Computed values

[G0W0@ωB97X-D3(BJ)//ωB97X-D3(BJ)] gaseous CF2Br2, name: dibromodifluoromethane (remark: not checked against measurements): binding energy of occupied level 10 (counted from the highest, with levels of like energy grouped) = 20.2 eV, binding energy of occupied level 11 (counted from the highest, with levels of like energy grouped) = 22.7 eV, binding energy of occupied level 12 (counted from the highest, with levels of like energy grouped) = 25.7 eV, binding energy of occupied level 13 (counted from the highest, with levels of like energy grouped) = 26.9 eV, binding energy of occupied level 14 (counted from the highest, with levels of like energy grouped) = 38.7 eV, binding energy of occupied level 15 (counted from the highest, with levels of like energy grouped) = 40.5 eV
[G0W0@ωB97X-D3(BJ)//ωB97X-D3(BJ)] gaseous SiF2(NH3), name: amminedifluorosilicon (remark: not checked against measurements): binding energy of occupied level 10 (counted from the highest, with levels of like energy grouped) = 29.9 eV, binding energy of occupied level 11 (counted from the highest, with levels of like energy grouped) = 36.1 eV